Computed values

- MoPAs (space group Cmc2<sub>1</sub>), under biaxial strain of -2.25% in the (001) plane: BEEF-vdW DOS within ~0.2 eV of E<sub>F</sub> 0.166 states/eV per atom, energy difference ΔE with respect to the unstrained lattice 16.49 meV atom⁻¹, average in-plane normal stress (+ tensile, − compressive) -7.386 GPa